Simulation summary

compound & symmetry & system & theory & remark & result \\
\hline
rhombohedral HInSe$_2$ & R3m, no. 160 & - & rSCAN & doubtful: it includes the strain energy of another functional's geometry & formation energy -0.38 eV per atom \\
CsKAuBi & Ama2 & - & DFT-LDA & - & electron effective mass 0.21 electron masses \\
InGaAl2Sb4 & Pmm2 & - & MS1 & - & electron effective mass 0.13 electron masses \\
rhombohedral PbBaTe$_2$ & R$\bar{3}$m, no. 166 & - & PET-OMat-S (machine-learned potential) & without LO-TO splitting & highest zone-center phonon 99 cm⁻¹ \\
tetragonal SnGaAlMgAs$_4$ & I$\bar{4}$, no. 82 & at p = 4 GPa & MACE-MPA-0 (machine-learned potential) & without LO-TO splitting & highest zone-center phonon 352 cm⁻¹ \\
monoclinic SnAlNaTe$_2$Se$_2$ & C2, no. 5 & - & r²SCAN & - & electron effective mass 0.60 electron masses \\
FrAu2CuSe2 & C2/m & +1% uniaxial strain along [010] & HSE & - & computed smallest direct gap 2.427 eV \\
cubic CoMnZrGe & F$\bar{4}$3m, no. 216 & under biaxial strain of +3% in the (001) plane, other dimensions fixed & r2SCAN+rVV10 & - & computed band gap 0.19 eV \\
InP3Sb4 & Cm & on the lattice of InB3Sb4 & HISS & - & computed band gap 0.00 eV \\
monoclinic BiP$_3$S$_6$ & P2$_1$/m, no. 11 & - & rVV10 & - & hole mass (harmonic mean over directions) 0.721 m_e; highest zone-centre vibration of the computed cell 478.1 cm⁻¹ \\
Cs3KAg2P2 & Pm & - & GGA-PBEsol & - & formation energy -0.32 eV per atom \\
cubic Ga$_3$Sc & Fm$\bar{3}$m, no. 225 & - & r2SCAN+SOC & - & density of states within about 0.2 eV of the Fermi level 0.649 states/eV per atom; mean Fermi velocity 7.182 10⁵ m/s \\